First-principles data

| Formula | System | Theory | Remark | Initial-state In 1s core-level binding energy shift relative to the In average in the defect-free film [eV] | Initial-state ΔBE(In 1s) vs. the same atom without the defect [eV] |
|---|---|---|---|---|---|
| amorphous InGaZnO4 of low density (4.75 g/cm³) | In atom (bonded to 5 O; 3.60 Å from the defect) at an O vacancy holding one H (charge +1; as H on metal; the missing O was bonded to 2 Ga and 1 Zn; nearest metals Zn at 2.0 Å, Ga at 2.5 Å, Ga at 3.3 Å, In at 3.6 Å and In at 3.7 Å) | DFT (r2SCAN) | not checked against measurements; a learned potential made the glass; includes a lasting rearrangement of the glass; without the cell's charged background, about 0.2 eV higher per unit of positive charge; with the core hole its sign may differ | 0.31 | -0.21 |
| amorphous oxide with a metal composition of In:Ga:Zn = 4:2:3 | In atom (bonded to 5 O; 3.05 Å from the defect) at an O vacancy holding two H (charge +2; as one H on metal and a hydroxyl; the missing O was bonded to 3 In; nearest metals In at 2.1 Å, In at 2.5 Å, Zn at 2.8 Å, In at 2.9 Å and Zn at 3.4 Å) | DFT (r2SCAN) | not checked against measurements; a learned potential made the glass; without the cell's charged background, about 0.2 eV higher per unit of positive charge; with the core hole its sign may differ | 0.17 | -0.05 |